formula	functional	result
CoH(PF3)3 + SiH2Cl2 → CoH2(SiHCl2)(PF3)3 (gas phase, oxidative addition)	ωB97X-D3(BJ)	r(Si···H) in the product (cleaved bond) 2.11 angstrom; Mayer's bond order for the ruptured silicon-hydrogen bond in the reaction product 0.19; newly formed Co–Si bond distance in the product 2.20 angstrom; MBO of the newly formed Co–Si bond in the product 0.81; newly formed Co–H bond distance in the product 1.47 angstrom; MBO of the newly formed Co–H bond in the product 0.64
the gas-phase ligand exchange SiH3I + AlH3 → SiH4 + AlH2I	ωB97X-D3(BJ)	new Si–H bond length in the first product 1.48 angstrom; Mayer bond order of the new Si-H bond in the first product 0.96; Hirshfeld charge q(Si) in the first product 0.29 e; length of the newly formed Al–I bond in the second product 2.45 angstrom; Mayer bond order of the second product's new aluminum–iodine bond 1.20; Al Hirshfeld charge (product 2) 0.46 e